Calculated properties

PBEsol run on LuTiNO2 (I212121), at the lattice parameters of LaTiNO2 (remark: doubtful: two programs disagree under PBEsol) finished: lowest optical phonon frequency at Γ (imaginary shown as negative) = -93.75 cm⁻¹
HSE06 run on MgK2ZnF6 (Fm-3m) finished: lattice parameter a = 8.084 angstrom, density ρ = 3.544 g/cm3, avg. NN distance rNN = 2.174 angstrom, mean interatomic distance between fluorine and its 2 nearest neighbouring atoms = 2.021 angstrom
WC run on GaAlNAs (R3m) finished: density of states N(E) averaged over approximately EF ± 0.2 eV = 0.146 states/eV per atom
r2SCAN run on Li2BaSrSb2 (P-3m1) finished: enthalpy of formation = -1.14 eV per atom
r2SCAN run on GaAl2P3 (Imm2), -1% [100] uniaxial strain finished: longest center-to-vertex distance in the Al coordination polyhedron = 2.367 angstrom, ⟨ε⊥⟩ = 0.236 %
PBEsol run on ScHfIr2 (Fm-3m) finished: mean atomic volume = 16.7 Å3/atom
HSE06 run on W2CuNi (P4/mmm) finished: compression modulus = 260 GPa
LMBJ run on CdSnP2 (I-42d), at the lattice parameters of CdGeP2 finished: theoretical smallest valence-to-conduction band gap at the same k-point = 1.681 eV [measured: unstrained CdSnP2 (chalcopyrite, I-42d): band gap 1.17 eV]
r2SCAN run on Hf5Pd3 (P4/mmm) finished: density ρ = 13.18 g/cm3, avg. NN distance rNN = 2.870 angstrom, lattice parameter a = 3.267 angstrom, c = 14.30 angstrom, mean distance between the Pd site and its first-shell neighbors = 2.991 angstrom
AFQMC run on LiO2Cl (C2/c) finished: cohesive energy per atom = 2.864 eV per atom
r2SCAN run on Cs3AgTe (P63/m), -1.5% [0001] uniaxial strain finished: ⟨ε⊥⟩ = 0.329 %
r²SCAN+D3(BJ) run on LuHBr2 (P63/mmc) finished: single-crystal elastic constant C13 = 6.58 GPa, single-crystal elastic constant C33 = 31.60 GPa, single-crystal elastic constant C44 = 6.67 GPa, ν (Hill average) = 0.246